| formula | symmetry | functional | mixing enthalpy with respect to P63mc CdSe and P63mc CdS [meV atom⁻¹] |
|---|---|---|---|
| ordered CdSe0.25S0.75 | Cm, #8 | Stillinger-Weber (force field) | 4.650 |